Within r²SCAN+rVV10, C13H13N3O4 (Pc) is found to have a bulk over shear modulus of 3.19, a longitudinal sound speed of 3.86 km/s, a transverse sound speed of 1.81 km/s, a mean sound speed of 2.04 km/s, a Debye temperature of 292 K and a minimum lattice thermal conductivity of 0.96 W/(m K).
Within r²SCAN+U, monoclinic CrFe3Ca4O10 (No. 14) is found to have a bulk over shear modulus of 2.25, a longitudinal sound speed of 7.44 km/s, a transverse sound speed of 3.93 km/s, a mean sound speed of 4.40 km/s, a Debye temperature of 567 K and a minimum lattice thermal conductivity of 1.6 W/(m K).
Within r2SCAN, orthorhombic BIT (No. 41) is found to have a bulk over shear modulus of 1.97, a longitudinal sound speed of 4.06 km/s, a transverse sound speed of 2.24 km/s, a mean sound speed of 2.49 km/s, a Debye temperature of 315 K and a minimum lattice thermal conductivity of 0.85 W/(m K).
Within r2SCAN, TiNb2Sb (Ama2) (remark: metallic, and in good metals electrons carry most of the heat) is found to have a bulk over shear modulus of 3.25, a longitudinal sound speed of 5.29 km/s, a transverse sound speed of 2.47 km/s, a mean sound speed of 2.78 km/s, a Debye temperature of 315 K and a minimum lattice thermal conductivity of 0.82 W/(m K).
YFe2GaC (Cmcm) was studied in r2SCAN (remark: metallic, and in good metals electrons carry most of the heat), where its bulk over shear modulus equals 2.23, its longitudinal sound speed equals 5.55 km/s, its transverse sound speed equals 2.94 km/s, its mean sound speed equals 3.29 km/s, its Debye temperature equals 403 K and its minimum lattice thermal conductivity equals 1.1 W/(m K).
PdV2Se4S2 (C2/m) was studied in r²SCAN+rVV10 (remark: metallic, and in good metals electrons carry most of the heat), where its bulk over shear modulus equals 1.99, its longitudinal sound speed equals 3.66 km/s, its transverse sound speed equals 2.01 km/s, its mean sound speed equals 2.24 km/s, its Debye temperature equals 249 K and its minimum lattice thermal conductivity equals 0.59 W/(m K).
tetragonal RuFeYB2 (No. 119) was studied in r2SCAN (remark: metallic, and in good metals electrons carry most of the heat), where its bulk over shear modulus equals 1.19, its longitudinal sound speed equals 5.47 km/s, its transverse sound speed equals 3.44 km/s, its mean sound speed equals 3.79 km/s, its Debye temperature equals 479 K and its minimum lattice thermal conductivity equals 1.2 W/(m K).
monoclinic Y2SrSi2S8 (No. 9) was studied in r2SCAN, where its bulk over shear modulus equals 3.10, its longitudinal sound speed equals 4.49 km/s, its transverse sound speed equals 2.13 km/s, its mean sound speed equals 2.40 km/s, its Debye temperature equals 251 K and its minimum lattice thermal conductivity equals 0.60 W/(m K).
orthorhombic PdCuSbS3 (No. 19) was studied in r2SCAN, where its bulk over shear modulus equals 2.29, its longitudinal sound speed equals 4.02 km/s, its transverse sound speed equals 2.11 km/s, its mean sound speed equals 2.36 km/s, its Debye temperature equals 259 K and its minimum lattice thermal conductivity equals 0.62 W/(m K).
Sr2PdGa2 (C2/m) was studied in r2SCAN (remark: metallic, and in good metals electrons carry most of the heat), where its bulk over shear modulus equals 3.32, its longitudinal sound speed equals 3.37 km/s, its transverse sound speed equals 1.56 km/s, its mean sound speed equals 1.76 km/s, its Debye temperature equals 176 K and its minimum lattice thermal conductivity equals 0.41 W/(m K).
Within r2SCAN, Sr4GaRuO8 (Cmmm) is found to have a bulk over shear modulus of 1.81, a longitudinal sound speed of 6.30 km/s, a transverse sound speed of 3.56 km/s, a mean sound speed of 3.95 km/s, a Debye temperature of 493 K and a minimum lattice thermal conductivity of 1.3 W/(m K).
hexagonal Co4Nb2P3 (No. 189) was studied in r2SCAN (remark: metallic, and in good metals electrons carry most of the heat), where its bulk over shear modulus equals 1.98, its longitudinal sound speed equals 7.21 km/s, its transverse sound speed equals 3.96 km/s, its mean sound speed equals 4.42 km/s, its Debye temperature equals 573 K and its minimum lattice thermal conductivity equals 1.6 W/(m K).
Within r²SCAN+U, Fe3V(PO4)4 (Pm) is found to have a bulk over shear modulus of 1.17, a longitudinal sound speed of 6.08 km/s, a transverse sound speed of 3.84 km/s, a mean sound speed of 4.23 km/s, a Debye temperature of 557 K and a minimum lattice thermal conductivity of 1.5 W/(m K).
rhombohedral Ga4Ru2NiY (No. 166) was studied in r2SCAN (remark: metallic, and in good metals electrons carry most of the heat), where its bulk over shear modulus equals 2.32, its longitudinal sound speed equals 4.99 km/s, its transverse sound speed equals 2.61 km/s, its mean sound speed equals 2.92 km/s, its Debye temperature equals 346 K and its minimum lattice thermal conductivity equals 0.90 W/(m K).
monoclinic Pb2(SO4)F2 (lead fluoride sulfate) (No. 15) was studied in r2SCAN, where its bulk over shear modulus equals 3.73, its longitudinal sound speed equals 3.75 km/s, its transverse sound speed equals 1.67 km/s, its mean sound speed equals 1.88 km/s, its Debye temperature equals 230 K and its minimum lattice thermal conductivity equals 0.66 W/(m K).
Within r²SCAN+U, Co4Nb2O9 (P-3c1) is found to have a bulk over shear modulus of 3.20, a longitudinal sound speed of 6.57 km/s, a transverse sound speed of 3.08 km/s, a mean sound speed of 3.47 km/s, a Debye temperature of 466 K and a minimum lattice thermal conductivity of 1.4 W/(m K).
tetragonal Ga7CuCa2 (No. 99) was studied in r2SCAN (remark: metallic, and in good metals electrons carry most of the heat), where its bulk over shear modulus equals 1.92, its longitudinal sound speed equals 4.57 km/s, its transverse sound speed equals 2.53 km/s, its mean sound speed equals 2.82 km/s, its Debye temperature equals 315 K and its minimum lattice thermal conductivity equals 0.76 W/(m K).
Within r2SCAN, monoclinic AlIn2 (No. 15) (remark: metallic, and in good metals electrons carry most of the heat) is found to have a bulk over shear modulus of 5.69, a longitudinal sound speed of 3.19 km/s, a transverse sound speed of 1.20 km/s, a mean sound speed of 1.37 km/s, a Debye temperature of 142 K and a minimum lattice thermal conductivity of 0.38 W/(m K).
monoclinic Ni2MgO4 (No. 12) was studied in r²SCAN+U, where its bulk over shear modulus equals 2.72, its longitudinal sound speed equals 7.41 km/s, its transverse sound speed equals 3.68 km/s, its mean sound speed equals 4.13 km/s, its Debye temperature equals 571 K and its minimum lattice thermal conductivity equals 1.8 W/(m K).
Within r2SCAN, tetragonal ZnW4V5 (No. 123) (remark: metallic, and in good metals electrons carry most of the heat) is found to have a bulk over shear modulus of 3.17, a longitudinal sound speed of 4.93 km/s, a transverse sound speed of 2.32 km/s, a mean sound speed of 2.62 km/s, a Debye temperature of 321 K and a minimum lattice thermal conductivity of 0.90 W/(m K).
MnPd14Sn (P4/mmm) was studied in r2SCAN (remark: metallic, and in good metals electrons carry most of the heat), where its bulk over shear modulus equals 3.62, its longitudinal sound speed equals 4.59 km/s, its transverse sound speed equals 2.06 km/s, its mean sound speed equals 2.32 km/s, its Debye temperature equals 280 K and its minimum lattice thermal conductivity equals 0.79 W/(m K).
Within r2SCAN, Cu3Au-type PbPt3 (remark: metallic, and in good metals electrons carry most of the heat) is found to have a bulk over shear modulus of 4.11, a longitudinal sound speed of 3.64 km/s, a transverse sound speed of 1.56 km/s, a mean sound speed of 1.76 km/s, a Debye temperature of 204 K and a minimum lattice thermal conductivity of 0.57 W/(m K).
Sc3IrZn2 (Cmmm) was studied in r2SCAN (remark: metallic, and in good metals electrons carry most of the heat), where its bulk over shear modulus equals 2.06, its longitudinal sound speed equals 4.91 km/s, its transverse sound speed equals 2.67 km/s, its mean sound speed equals 2.97 km/s, its Debye temperature equals 340 K and its minimum lattice thermal conductivity equals 0.84 W/(m K).
orthorhombic ScCuLa2Te5 (No. 36) was studied in r²SCAN+rVV10, where its bulk over shear modulus equals 1.88, its longitudinal sound speed equals 3.87 km/s, its transverse sound speed equals 2.16 km/s, its mean sound speed equals 2.41 km/s, its Debye temperature equals 233 K and its minimum lattice thermal conductivity equals 0.48 W/(m K).
monoclinic Rh3Tb2Si5 (No. 15) was studied in r2SCAN (remark: metallic, and in good metals electrons carry most of the heat), where its bulk over shear modulus equals 2.13, its longitudinal sound speed equals 5.74 km/s, its transverse sound speed equals 3.08 km/s, its mean sound speed equals 3.44 km/s, its Debye temperature equals 404 K and its minimum lattice thermal conductivity equals 1.0 W/(m K).
Within r2SCAN, tetragonal Ru4GdB4 (No. 142) (remark: metallic, and in good metals electrons carry most of the heat) is found to have a bulk over shear modulus of 2.21, a longitudinal sound speed of 6.53 km/s, a transverse sound speed of 3.47 km/s, a mean sound speed of 3.88 km/s, a Debye temperature of 510 K and a minimum lattice thermal conductivity of 1.5 W/(m K).
Within r²SCAN+rVV10, tetragonal Pb2CsCl5 (No. 140) is found to have a bulk over shear modulus of 1.68, a longitudinal sound speed of 2.70 km/s, a transverse sound speed of 1.56 km/s, a mean sound speed of 1.73 km/s, a Debye temperature of 166 K and a minimum lattice thermal conductivity of 0.34 W/(m K).
orthorhombic HgCuSI (No. 33) was studied in r²SCAN+rVV10, where its bulk over shear modulus equals 3.08, its longitudinal sound speed equals 2.92 km/s, its transverse sound speed equals 1.39 km/s, its mean sound speed equals 1.56 km/s, its Debye temperature equals 158 K and its minimum lattice thermal conductivity equals 0.36 W/(m K).
tetragonal Mn2Ba3S7 (No. 139) was studied in r2SCAN (remark: metallic, and in good metals electrons carry most of the heat), where its bulk over shear modulus equals 2.36, its longitudinal sound speed equals 4.45 km/s, its transverse sound speed equals 2.32 km/s, its mean sound speed equals 2.59 km/s, its Debye temperature equals 269 K and its minimum lattice thermal conductivity equals 0.61 W/(m K).
Within r2SCAN, rhombohedral Sc2MgBiO6 (No. 146) is found to have a bulk over shear modulus of 2.14, a longitudinal sound speed of 6.57 km/s, a transverse sound speed of 3.53 km/s, a mean sound speed of 3.94 km/s, a Debye temperature of 508 K and a minimum lattice thermal conductivity of 1.4 W/(m K).
Ca6Co(CN2)2N3 (P21212) was studied in r2SCAN, where its bulk over shear modulus equals 2.04, its longitudinal sound speed equals 5.86 km/s, its transverse sound speed equals 3.19 km/s, its mean sound speed equals 3.56 km/s, its Debye temperature equals 433 K and its minimum lattice thermal conductivity equals 1.1 W/(m K).
orthorhombic Cu3EuBa2O7 (No. 47) was studied in r2SCAN (remark: metallic, and in good metals electrons carry most of the heat), where its bulk over shear modulus equals 1.95, its longitudinal sound speed equals 5.49 km/s, its transverse sound speed equals 3.03 km/s, its mean sound speed equals 3.38 km/s, its Debye temperature equals 423 K and its minimum lattice thermal conductivity equals 1.1 W/(m K). In experiments on it, the Debye temperature is 255 K (123, local value for Eu atoms only, 151Eu Mössbauer).